Simulation summary

According to HSE, TiCr2SiC4 in P3m1 has a softest optical mode frequency at q = 0 (negative if unstable) of 130.3 1/cm.
At the DFT-LDA level, strontium aluminum tin hydride (SrAlSnH) in P3m1 shows a softest optical mode frequency at q = 0 (negative if unstable) of 115.7 1/cm.